Simulation summary

formula	space group	case	method	remark	result
HgTlF6	P-1	-	r2SCAN+D3(BJ)	-	density of states within about 0.2 eV of the Fermi energy 0.587 states/eV per atom
RuIr2Si2	P-3m1	-	DFT-HSE06	-	density of states within about 0.2 eV of the Fermi energy 0.331 states/eV per atom; G_Hill 115.5 GPa; aggregate Young's modulus Y (VRH) 302.4 GPa; c11 434.4 GPa; c12 192.8 GPa; c13 207.1 GPa
CrZrCN	R3m	-	rSCAN	not the ground state	density of states within about 0.2 eV of the Fermi energy 0.266 states/eV per atom; ⟨vF⟩ 3.905 10⁵ m/s; spin polarization near the Fermi level 57.21 %; largest on-site spin moment 2.752 μB
In3BN2P2	Pm	-	DFT-PBEsol	-	density of states within about 0.2 eV of the Fermi energy 0.082 states/eV per atom
SrCd2O3	Cmmm	-	vdW-DF3-opt1	-	density of states within about 0.2 eV of the Fermi energy 0.143 states/eV per atom
TaNbCN	Pmn2_1	-	optB88-vdW	-	density of states within about 0.2 eV of the Fermi energy 0.366 states/eV per atom
NbZr2SiC4	P3m1	-	DFT-PBEsol	-	density of states within about 0.2 eV of the Fermi energy 0.384 states/eV per atom; G_Hill 49.18 GPa; aggregate Young's modulus Y (VRH) 134.4 GPa; c11 251.0 GPa; c12 114.3 GPa; c13 121.2 GPa
W2MoPt	P4/mmm	-	DFT (LDA)	-	density of states within about 0.2 eV of the Fermi energy 0.778 states/eV per atom
Mn3Te4	R-3m	-	rev-vdW-DF2+SOC	doubtful	density of states within about 0.2 eV of the Fermi energy 0.546 states/eV per atom
SrMgZn2Ge2	P-3m1	-	DFT-HSE06	-	density of states within about 0.2 eV of the Fermi energy 0.106 states/eV per atom
Ag3Au2Zn	P4/mmm	in the Mg3Au2Zn lattice	v2-sregTM	-	density of states within about 0.2 eV of the Fermi energy 0.269 states/eV per atom
In3SbTe2	Immm	at 2 GPa	optB88-vdW	-	density of states within about 0.2 eV of the Fermi energy 0.300 states/eV per atom
In2Al2PSb3	R3m	-	r2SCAN+D3(BJ)	-	density of states within about 0.2 eV of the Fermi energy 0.031 states/eV per atom
Mg3Ir2Ag	P4/mmm	-	AM05	-	density of states within about 0.2 eV of the Fermi energy 0.343 states/eV per atom
Ti2TaMo2	R-3m	-	DFT-HSE06	-	density of states within about 0.2 eV of the Fermi energy 0.745 states/eV per atom
Ta2Ge3	I4/mmm	-	DFT (LDA)	-	density of states within about 0.2 eV of the Fermi energy 0.441 states/eV per atom